Calculated properties

Calculations on one phosphorus atom on suspended defect-free monolayer 1H-MoS2 (at the TS for diffusion through the layer) with rev-vdW-DF2 on r2SCAN+rVV10 geometries yield a total spin magnetic moment of 1 μB.